Calculated properties

r2SCAN run on φ-AgIn2 in I4/mcm, Lu substituting for In, 1 in 16 finished: substitution energy = -0.97 eV
HSE06 run on chalcopyrite CdSnAs2 in I-42d, Pb substituting for Sn, 1 in 10 (remark: doubtful) finished: theoretical widest gap near the Fermi level = 0.232 eV, theoretical gap between filled and empty levels = 0.232 eV; vs lab value: undoped CdSnAs2 (chalcopyrite, I-42d): band gap 0.26 eV